DFT results

Ti$_2$SiGe [Pmmm], +4.5% shear strain between [010] and [001] / PBEsol / N(E) within ~0.2 eV of E$_F$ 0.543 states/eV per atom / strain energy per atom -2.310 meV/atom / tangential stress -0.682 GPa
Nb$_2$TaZrN$_4$ [P$\bar{6}$m2], +3% uniaxial strain along [0001], other dimensions held / AM05 / N(E) within ~0.2 eV of E$_F$ 0.234 states/eV per atom